- ScAgBaTe₃ (Pnma): the study of doping limits (r2SCAN+rVV10, against HSE06's band edges) p-type doping limit relative to the valence band maximum -0.57 eV, n-type Fermi-level limit below EC 0.19 eV